Computed values

GLLB-SC predicts that titanium orthosilicate in F-43m has a calculated E_gap of 6.7 eV.

DFT-PBE gives Ru2CoNiAl4 in R-3m (+3.6% uniaxial strain along [0001], other dimensions held) a calculated E_gap of 0.0 eV.

rSCAN gives AuHg3 in Pm-3m a calculated E_gap of 0.0 eV.

DFT-PBE predicts that LuInO3 in P63/mmc has a calculated E_gap of 2.0 eV.

r²SCAN+D3(BJ) gives Na2KS3 in Amm2 a calculated E_gap of 1.4 eV.

TASK gives cesium hexaiodotellurate(IV) in Fm-3m (+2% uniaxial strain along [111], other dimensions held) a calculated E_gap of 1.9 eV. Measurements on unstrained Cs2TeI6 (Fm-3m) find an optical gap of 1.59 eV (approximate, UV-visible diffuse reflectance).

DFT-r2SCAN gives InNbO4 in Cmmm (at 15 GPa) a calculated E_gap of 2.8 eV.

DFT-HSE06 predicts that KNaGa2Te4 in I422 (+1% uniaxial strain along [110]) has a calculated E_gap of 1.1 eV.